aqueous conversion of [Ni(C7H4O3)(H2O)4] (octahedral, triplet, ligand bound by 1 carboxyl O and 1 phenolic O) to [Ni(C7H4O3)(H2O)3] (square pyramidal, triplet, ligand bound by 1 carboxyl O and 1 phenolic O), balanced by liquid water; ligand, in any protonation state: salicylate by PBE0-D3(BJ)/SMD//B3LYP-D4 with no outer waters (remark: not checked against measurements) => standard-state Gibbs free energy change (25 °C) 12.8 kJ mol⁻¹
aqueous conversion of [WO2(HPO4)(OH)(H2O)2]⁻ (distorted octahedral, singlet, ligand bound by 1 phosphoryl O, protonated at phosphoryl O) to [WO2(HPO4)(OH)]⁻ (trigonal bipyramidal, singlet, ligand bound by 2 phosphoryl O, protonated at phosphoryl O), balanced by liquid water; ligand, in any protonation state: phosphate by ωB97M-V/SMD//B3LYP-D4 with no outer waters (remark: not checked against measurements) => standard-state Gibbs free energy change (25 °C) -7.5 kJ mol⁻¹
aqueous conversion of [HfF(H2O)7]³⁺ (dodecahedral, singlet) to [HfF(H2O)8]³⁺ (tricapped trigonal prismatic, singlet), balanced by liquid water by r2SCAN-D4/SMD//B3LYP-D4 with no outer waters (remark: not checked against measurements) => standard-state Gibbs free energy change (25 °C) 21.9 kJ mol⁻¹
aqueous conversion of [TeO2F2(OH)2]²⁻ (octahedral, singlet) to [TeO3F2]²⁻ (trigonal bipyramidal, singlet), balanced by liquid water by LC-ωPBE-D3(BJ)/SMD//B3LYP-D4 with no outer waters (remark: not checked against measurements) => standard-state Gibbs free energy change (25 °C) -1.1 kJ mol⁻¹
aqueous conversion of [Pb(NH2OH)(OH)(H2O)4]⁺ (distorted pentagonal pyramidal, singlet, ligand bound by 1 amine N, protonated at O on N) to [Pb(NH2OH)(OH)(H2O)2]⁺ (seesaw, singlet, ligand bound by 1 amine N, protonated at O on N), balanced by liquid water; ligand, in any protonation state: hydroxylamine by ωB97M-V/SMD//B3LYP-D4 with no outer waters (remark: not checked against measurements) => standard-state Gibbs free energy change (25 °C) -24.3 kJ mol⁻¹
the aqueous conversion of [Fe(CN)2(H2O)4]⁺ (octahedral, sextet, ligand bound by 2 C) to [Fe(CN)(HCN)(OH)(H2O)3]⁺ (octahedral, sextet, ligand bound by 1 C and 1 N, protonated at C), balanced by liquid water; ligand, in any protonation state: cyanide by ωB97M-V/SMD//B3LYP-D4 with no outer waters (remark: not checked against measurements) => standard-state Gibbs free energy change (25 °C) -5.4 kJ mol⁻¹
aqueous conversion of [In(C2H4NO2)(H2O)4]²⁺ (octahedral, singlet, ligand bound by 1 O on N and 1 carbonyl O, protonated at amide N) to [In(C2H4NO2)(H2O)6]²⁺ (dodecahedral, singlet, ligand bound by 1 O on N and 1 carbonyl O, protonated at amide N), balanced by liquid water; ligand, in any protonation state: acetohydroxamate by ωB97M-V/SMD//B3LYP-D4 with no outer waters (remark: not checked against measurements) => standard-state Gibbs free energy change (25 °C) 23.2 kJ mol⁻¹
aqueous conversion of [Sn(C3H4N2)(H2O)3]²⁺ (distorted seesaw, singlet, ligand bound by 1 ring N, protonated at ring N) to [Sn(C3H4N2)(H2O)2]²⁺ (trigonal pyramidal, singlet, ligand bound by 1 ring N, protonated at ring N), balanced by liquid water; ligand, in any protonation state: pyrazole by r2SCAN-D4/SMD//B3LYP-D4 with no outer waters (remark: not checked against measurements) => standard-state Gibbs free energy change (25 °C) 15.3 kJ mol⁻¹
aqueous conversion of [Mn(NH3)4(H2O)2]²⁺ (octahedral, sextet) to [Mn(NH3)4]²⁺ (tetrahedral, sextet), balanced by liquid water by PBE0-D3(BJ)/SMD//B3LYP-D4 with no outer waters (remark: not checked against measurements) => standard-state Gibbs free energy change (25 °C) 6.4 kJ mol⁻¹
aqueous conversion of [WO2(C2H4NO2)(OH)2]⁻ (distorted octahedral, singlet, ligand bound by 1 amine N and 1 carboxyl O) to [WO3(C2H4NO2)]⁻ (trigonal bipyramidal, singlet, ligand bound by 1 amine N and 1 carboxyl O), balanced by liquid water; ligand, in any protonation state: glycinate by PBE0-D3(BJ)/SMD//B3LYP-D4 with no outer waters (remark: not checked against measurements) => standard-state Gibbs free energy change (25 °C) 10.9 kJ mol⁻¹
aqueous conversion of [Cu(H2P2O7)(H2O)5] (octahedral, doublet, ligand bound by 1 phosphoryl O, protonated at phosphoryl O ×2) to [Cu(H2P2O7)(H2O)4] (square pyramidal, doublet, ligand bound by 1 phosphoryl O, protonated at phosphoryl O ×2), balanced by liquid water; ligand, in any protonation state: pyrophosphate by r2SCAN-D4/SMD//B3LYP-D4 with no outer waters (remark: not checked against measurements) => standard-state Gibbs free energy change (25 °C) -0.2 kJ mol⁻¹
aqueous conversion of [Cd(C2H3O2)(H2O)6]⁺ (pentagonal bipyramidal, singlet, ligand bound by 1 carboxyl O) to [Cd(C2H3O2)(H2O)5]⁺ (octahedral, singlet, ligand bound by 1 carboxyl O), balanced by liquid water; ligand, in any protonation state: acetate by LC-ωPBE-D3(BJ)/SMD//B3LYP-D4 with no outer waters (remark: not checked against measurements) => standard-state Gibbs free energy change (25 °C) -18.8 kJ mol⁻¹
the aqueous conversion of [Zn(C7H6N2)(H2O)5]²⁺ (octahedral, singlet, ligand bound by 1 ring N, protonated at ring N) to [Zn(C7H6N2)(H2O)4]²⁺ (trigonal bipyramidal, singlet, ligand bound by 1 ring N, protonated at ring N), balanced by liquid water; ligand, in any protonation state: benzimidazole by r2SCAN-D4/SMD//B3LYP-D4 with no outer waters (remark: not checked against measurements) => standard-state Gibbs free energy change (25 °C) 10.0 kJ mol⁻¹
aqueous conversion of [Fe(OH)3(H2O)3] (distorted octahedral, sextet) to [Fe(OH)3(H2O)] (tetrahedral, sextet), balanced by liquid water by PBE0-D3(BJ)/SMD//B3LYP-D4 with no outer waters (remark: not checked against measurements) => standard-state Gibbs free energy change (25 °C) -24.7 kJ mol⁻¹
the aqueous conversion of [Ti(C2O4)2(OH)2]²⁻ (distorted octahedral, singlet, ligand bound by 4 carboxyl O) to [TiO(C2O4)2]²⁻ (square pyramidal, singlet, ligand bound by 4 carboxyl O), balanced by liquid water; ligand, in any protonation state: oxalate by ωB97M-V/SMD//B3LYP-D4 with no outer waters (remark: not checked against measurements) => standard-state Gibbs free energy change (25 °C) 13.2 kJ mol⁻¹
the aqueous conversion of [NbO(C2H3O2)(OH)2(H2O)] (distorted octahedral, singlet, ligand bound by 2 carboxyl O) to [NbO(C2H3O2)(OH)2(H2O)2] (octahedral, singlet, ligand bound by 1 carboxyl O), balanced by liquid water; ligand, in any protonation state: acetate by r2SCAN-D4/SMD//B3LYP-D4 with no outer waters (remark: not checked against measurements) => standard-state Gibbs free energy change (25 °C) 0.9 kJ mol⁻¹
aqueous conversion of [Ru(HO2)(OH)3(H2O)2] (octahedral, triplet, ligand bound by 1 O, protonated at O) to [Ru(HO2)(OH)3(H2O)2] (octahedral, singlet, ligand bound by 1 O, protonated at O), ligand, in any protonation state: peroxide by r2SCAN-D4/SMD//B3LYP-D4 with no outer waters (remark: not checked against measurements) => standard-state Gibbs free energy change (25 °C) 14.3 kJ mol⁻¹
aqueous conversion of [Fe(C4H4O6)(H2O)3] (octahedral, quintet, ligand bound by 1 alcohol OH and 2 carboxyl O, protonated at alcohol O and coordinated alcohol O) to [Fe(C4H4O6)(H2O)5] (octahedral, quintet, ligand bound by 1 carboxyl O, protonated at alcohol O ×2), balanced by liquid water; ligand, in any protonation state: L-tartrate by r2SCAN-D4/SMD//B3LYP-D4 with no outer waters (remark: not checked against measurements) => standard-state Gibbs free energy change (25 °C) 0.8 kJ mol⁻¹
aqueous conversion of [Hf(OH)2(H2O)6]²⁺ (dodecahedral, singlet) to [Hf(OH)2(H2O)4]²⁺ (octahedral, singlet), balanced by liquid water by PBE0-D3(BJ)/SMD//B3LYP-D4 with no outer waters (remark: not checked against measurements) => standard-state Gibbs free energy change (25 °C) -18.9 kJ mol⁻¹
aqueous conversion of [Co(C3H2O4)(H2O)4] (octahedral, quartet, ligand bound by 2 carboxyl O) to [Co(C3H2O4)(H2O)5] (octahedral, quartet, ligand bound by 1 carboxyl O), balanced by liquid water; ligand, in any protonation state: malonate by PBE0-D3(BJ)/SMD//B3LYP-D4 with no outer waters (remark: not checked against measurements) => standard-state Gibbs free energy change (25 °C) 20.6 kJ mol⁻¹
aqueous conversion of [Fe(C3H5NO2S)(H2O)3]⁺ (octahedral, sextet, ligand bound by 1 amine N, 1 carboxyl O and 1 thiol S) to [Fe(C3H6NO2S)(OH)(H2O)2]⁺ (trigonal bipyramidal, sextet, ligand bound by 1 carboxyl O and 1 thiol S, protonated at amine N), balanced by liquid water; ligand, in any protonation state: L-cysteinate by ωB97M-V/SMD//B3LYP-D4 with no outer waters (remark: not checked against measurements; a ligand is largely a radical, so the oxidation state is only formal) => standard-state Gibbs free energy change (25 °C) 21.8 kJ mol⁻¹
the aqueous conversion of [TiO(OH)3]⁻ (tetrahedral, singlet) to [Ti(OH)5]⁻ (trigonal bipyramidal, singlet), balanced by liquid water by ωB97M-V/SMD//B3LYP-D4 with no outer waters (remark: not checked against measurements) => standard-state Gibbs free energy change (25 °C) 22.7 kJ mol⁻¹
aqueous conversion of [VOF(OH)2] (tetrahedral, singlet) to [VO2F(H2O)3] (octahedral, singlet), balanced by liquid water by PBE0-D3(BJ)/SMD//B3LYP-D4 with no outer waters (remark: not checked against measurements) => standard-state Gibbs free energy change (25 °C) 39.9 kJ mol⁻¹
the aqueous conversion of [In(C4H3O4)(OH)(H2O)4]⁺ (octahedral, singlet, ligand bound by 1 carboxyl O, protonated at carboxyl O) to [In(C4H3O4)(OH)(H2O)3]⁺ (octahedral, singlet, ligand bound by 2 carboxyl O, protonated at carboxyl O), balanced by liquid water; ligand, in any protonation state: maleate by PBE0-D3(BJ)/SMD//B3LYP-D4 with no outer waters (remark: not checked against measurements) => standard-state Gibbs free energy change (25 °C) 2.0 kJ mol⁻¹